formula & symmetry & system & theory & remark & result \\
\hline
alpha-alumina & - & yttrium-for-aluminum substitution paired with a carbon-for-oxygen substitution, charge +3, C1 symmetry, local vibrational mode: the highest of 2, mainly a stretch of O-C & HSE06 at r²SCAN's lattice & its lab check passed, but had no case like this & vibrational frequency in the harmonic approximation 1166 cm^-1 \\
iridium monosilicide & Pnma, no. 62 & vacancy-mediated tungsten diffusion, on Ir's site, paired with a vacancy of Ir, axes b < a < c & RPBE on r²SCAN geometries & the same calculation in r2SCAN missed its lab check; a lower path may be missing & Q at fixed vacancy concentration 2.90 eV \\